Calculated properties

We ran DFT-PBEsol on Ag<sub>3</sub>BrI<sub>2</sub> (space group Imm2, #44) (remark: without LO-TO splitting) and found that its highest Γ-point phonon frequency is 135 cm⁻¹.